At the harmonic transition-state theory on RPBE//rev-vdW-DF2 level, the surface reaction Al(C$_2$H$_5$)F$_2$_ads → Al(C$_2$H$_5$)F_ads + F_ads on RuAl(110), Al/Ru termination shows a log10 of the forward rate constant in s⁻¹ at 200 °C of 7.7, a log10 of the forward rate constant in s⁻¹ at 300 °C of 8.7, a log10 of the forward rate constant in s⁻¹ at 400 °C of 9.3, a log10(k$_{rev}$/s⁻¹) at 300 °C, per site at unit coverages of 11.8 and a log10 of the reactive sticking probability at 300 °C of -4.0.
According to harmonic transition-state theory on r2SCAN+rVV10//rev-vdW-DF2, Si$_2$Cl$_6$(ads) → SiCl$_2$SiCl$_3$(ads) + Cl(ads) on Si-terminated CoSi$_2$(111), PF$_3$-precovered at 1.8 nm⁻² (1.12 nm² of surface per periodic cell) (remark: the same calculation in rev-vdW-DF2 missed its lab check on clean surfaces' barriers; may be too fast, as any rise to the separated fragments isn't counted) has a log10 of the forward rate constant in s⁻¹ at 200 °C of -0.1, a log10 of the forward rate constant in s⁻¹ at 300 °C of 2.1, a log10 of the forward rate constant in s⁻¹ at 400 °C of 3.7 and a common logarithm of the reaction probability per surface collision from the gas phase at 300 °C, layer blocking not included of -9.7.
According to harmonic transition-state theory on RPBE//rev-vdW-DF2, AlI$_4$_ads → AlI$_3$_ads + I_ads on aluminum-terminated Al$_3$Ti(110) (remark: a pose with a barely broken bond is lower) has a log10 of the forward rate constant in s⁻¹ at 200 °C of 6.5, a log10 of the forward rate constant in s⁻¹ at 300 °C of 7.5 and a log10 of the forward rate constant in s⁻¹ at 400 °C of 8.2.
At the harmonic transition-state theory on optB88-vdW//rev-vdW-DF2 level, Rh(hfac)(CO)$_2$* → Rh(hfac)(CO)* + CO* on Rh(211) at 5.6 Al per nm² precoverage (1.78 nm² cell, hfac: hexafluoroacetylacetonate) (remark: the same calculation in rev-vdW-DF2 missed its lab check on clean surfaces' barriers; it may split as it lands; may be too fast, as any rise to the separated fragments isn't counted) shows a log10 of the forward rate constant in s⁻¹ at 200 °C of 10.1, a log10 of the forward rate constant in s⁻¹ at 300 °C of 10.6 and a log10 of the forward rate constant in s⁻¹ at 400 °C of 10.9.
At the harmonic transition-state theory on rev-vdW-DF2 level, the surface reaction AlH(CH$_3$)$_2$* → AlH(CH$_3$)* + CH$_3$* on η2 CuAl(001) (Al/Cu termination, b < c < a setting) (remark: this method missed its lab check on barriers; no saddle was found on the path) shows a log10 of the forward rate constant in s⁻¹ at 200 °C of 12.0, a log10 of the forward rate constant in s⁻¹ at 300 °C of 12.5, a log10 of the forward rate constant in s⁻¹ at 400 °C of 12.8, a log10(k$_{rev}$/s⁻¹) at 300 °C, per site at unit coverages of 8.8 and a log10 of the reactive sticking probability at 300 °C of 0.0.
At the harmonic transition-state theory on RPBE//rev-vdW-DF2 level, the reaction AlH(iPr-amd)* → Al(iPr-amd)* + H* on Al/Cu-terminated θ-CuAl2(101) (iPr-amd: N,N'-diisopropylacetamidinate) shows a log10 of the forward rate constant in s⁻¹ at 200 °C of 9.1, a log10 of the forward rate constant in s⁻¹ at 300 °C of 9.8, a log10 of the forward rate constant in s⁻¹ at 400 °C of 10.3 and a log10(k$_{rev}$/s⁻¹) at 300 °C, per site at unit coverages of 9.9.
At the harmonic transition-state theory on RPBE//rev-vdW-DF2 level, the splitting of surface-bound N$_2$H$_4$ into 2 surface-bound NH$_2$ fragments on the (0001) face of ruthenium already carrying 2.9 CH$_2$CHCH$_2$ per square nanometer (1.02 nm² of surface per periodic cell) shows a log10 of the forward rate constant in s⁻¹ at 200 °C of 8.3, a log10 of the forward rate constant in s⁻¹ at 300 °C of 9.1, a log10 of the forward rate constant in s⁻¹ at 400 °C of 9.7 and a log10(k$_{rev}$/s⁻¹) at 300 °C, per site at unit coverages of -6.7.
According to harmonic transition-state theory on RPBE//rev-vdW-DF2, the reaction MoHCp(CO)3* + O* → MoH(CO)3* + cyclo[CH(O)CHCHCHCH]* on Mo(110) precovered with 11.4 O per nm² (1.75 nm² of surface per periodic cell) (remark: a bond is so stretched that an adsorbate may be little more than its pieces; it may split as it lands; the layer rearranges into a lower form than its reference; the layer has a lower arrangement that the search missed; the barrier may be far too high, as the path may not begin at the reactant's lowest pose; only an estimate, as no saddle converged; may be too fast, as any rise to the separated fragments isn't counted) has a log10 of the site-normalized forward rate constant in s⁻¹ at unit coverages, 200 °C of -22.6, a log10 of the site-normalized forward rate constant in s⁻¹ at unit coverages, 300 °C of -16.0 and a log10 of the site-normalized forward rate constant in s⁻¹ at unit coverages, 400 °C of -11.4.